Calculated properties

crystal; space group; functional; result
In2NpBr4F2; C2/m; r2SCAN+rVV10; "mean Bader charge (In) 0.81 e; mean Bader charge (Np) 2.37 e; mean Bader charge (Br) -0.63 e; mean Bader charge (F) -0.73 e"
TlLuS2; P6_3/mmc; r2SCAN+rVV10; "mean Bader charge (Tl) 0.62 e; mean Bader charge (Lu) 1.98 e; mean Bader charge (S) -1.30 e"
Sc6Pd5Si; Cmmm; DFT-r2SCAN; "mean Bader charge (Sc) 1.59 e; mean Bader charge (Pd) -1.58 e; mean Bader charge (Si) -1.61 e"
NiSnS; Pca21; DFT-r2SCAN; "mean Bader charge (Ni) 0.07 e; mean Bader charge (Sn) 0.70 e; mean Bader charge (S) -0.77 e"
Zr2W2C3; C2/m; DFT-r2SCAN; "mean Bader charge (Zr) 1.84 e; mean Bader charge (W) 0.93 e; mean Bader charge (C) -1.85 e"
CeBe13; Fm-3c; DFT-r2SCAN; "mean Bader charge (Ce) 1.34 e; mean Bader charge (Be) -0.10 e"
Ce2PbH2; I4/mmm; DFT-r2SCAN; "mean Bader charge (Ce) 1.41 e; mean Bader charge (Pb) -1.42 e; mean Bader charge (H) -0.70 e"
Mg3Cu2; R-3; DFT-r2SCAN; "mean Bader charge (Mg) 1.44 e; mean Bader charge (Cu) -2.16 e"